Simulation summary

Crystal  Space group  Functional  Energy of formation [eV per atom]
Pb2ZrTiO6  Amm2  GGA-PBEsol  -2.4